Compound; Symmetry; System; Theory; Remark; Result; measured
TaRu₃C₄; No. 65; -; PBE; -; "theoretical density 10.72 g/cc; mean nearest-neighbour distance 2.161 Å; unit-cell edge length a 5.904 Å; cell parameter along the b axis 8.741 Å; lattice constant c 3.193 Å; average distance from the Ru site to its 6 nearest neighbors 2.167 Å"; -
TiReSe4; P-6m2; -; PBE+D3(BJ); -; "theoretical density 7.517 g/cc; mean nearest-neighbour distance 2.534 Å; unit-cell edge length a 3.395 Å; lattice constant c 12.17 Å; average distance from the Ti site to its 6 nearest neighbors 2.545 Å"; -
rutile vanadium dioxide; -; -; r²SCAN; -; "theoretical density 4.721 g/cc; mean nearest-neighbour distance 1.909 Å; unit-cell edge length a 4.540 Å; lattice constant c 2.831 Å; average distance from the V site to its 6 nearest neighbors 1.916 Å"; density = 4.65 g/cm³ (tetragonal, theoretical density), a = 4.54 Å (rutile, X-ray diffraction)
Hf₃VO₈; No. 25; -; LDA; -; "theoretical density 9.743 g/cc; mean nearest-neighbour distance 1.982 Å; unit-cell edge length a 3.460 Å; cell parameter along the b axis 6.977 Å; lattice constant c 5.044 Å; average distance from the V site to its 4 nearest neighbors 1.929 Å"; -
YGaAl₂N₄; No. 8; -; PBEsol; -; "theoretical density 4.486 g/cc; mean nearest-neighbour distance 1.939 Å; unit-cell edge length a 12.03 Å; cell parameter along the b axis 3.285 Å; lattice constant c 5.680 Å; conventional unit cell angle β 117.6 deg"; -
Fe2AsBr; P-6m2; spins alternating (10-10) planes; PBEsol; -; "theoretical density 6.366 g/cc; mean nearest-neighbour distance 2.410 Å"; -
Cs₂NaBr₃; No. 164; -; PBEsol; -; "theoretical density 3.761 g/cc; mean nearest-neighbour distance 3.331 Å; unit-cell edge length a 4.733 Å; lattice constant c 12.03 Å; mean first-shell distance ⟨R⟩ for the Br site 3.331 Å"; -
BeZnO2; C2/m; -; PBEsol; -; "theoretical density 4.319 g/cc; mean nearest-neighbour distance 1.662 Å; unit-cell edge length a 5.141 Å; cell parameter along the b axis 10.74 Å; lattice constant c 4.467 Å; conventional unit cell angle β 95.83 deg"; -
CoFe; Cmmm; -; PBEsol; -; "theoretical density 8.710 g/cc; mean nearest-neighbour distance 2.413 Å; unit-cell edge length a 2.782 Å; cell parameter along the b axis 3.989 Å; lattice constant c 3.944 Å; shortest Co–X distance (X any atom) 2.413 Å"; CoFe (phase not stated): density = 8.3 g/cm³ (Permendur, nominal 50% Co)
Hg₅Al₃; No. 5; -; LDA; -; "theoretical density 10.80 g/cc; mean nearest-neighbour distance 2.734 Å; unit-cell edge length a 5.063 Å; cell parameter along the b axis 9.817 Å; lattice constant c 6.706 Å; conventional unit cell angle β 91.85 deg"; -
RuMo₂Pd; No. 123; -; PBEsol; -; "theoretical density 11.06 g/cc; mean nearest-neighbour distance 2.589 Å; unit-cell edge length a 3.299 Å; lattice constant c 5.509 Å; average distance from the Mo site to its 14 nearest neighbors 2.886 Å"; -
rock salt nickel(II) oxide; -; -; PBEsol; not the ground state; "theoretical density 7.133 g/cc; mean nearest-neighbour distance 2.056 Å; unit-cell edge length a 4.112 Å; average distance from the Ni site to its 6 nearest neighbors 2.056 Å"; density = 6.85 g/cm³ (halite, calculated from molar volume), a = 4.17 Å (cubic, 273 K)
CuAlCr₄S₈; No. 216; (001) biaxial strain, ε = -0.75%; PBE; -; "theoretical density 3.756 g/cc; mean nearest-neighbour distance 2.314 Å; min. S–1NN distance 2.290 Å; longest S bond length in the first coordination shell 2.455 Å; (001) out-of-plane strain 0.703 %"; -
Fe₂SnSi; No. 187; -; PBEsol; -; "theoretical density 7.380 g/cc; mean nearest-neighbour distance 2.403 Å; unit-cell edge length a 5.095 Å; lattice constant c 7.760 Å; average distance from the Sn site to its 6 nearest neighbors 2.544 Å"; -
CsMgBi; No. 129; -; r²SCAN; -; "theoretical density 5.239 g/cc; mean nearest-neighbour distance 3.306 Å; unit-cell edge length a 5.036 Å; lattice constant c 9.153 Å; average distance from the Cs site to its 9 nearest neighbors 4.021 Å"; -
Mn₂Fe₃PtNi₄; No. 99; -; PBE; -; "theoretical density 9.548 g/cc; mean nearest-neighbour distance 2.535 Å; unit-cell edge length a 2.654 Å; lattice constant c 17.46 Å; average distance from the Pt site to its 12 nearest neighbors 2.691 Å"; -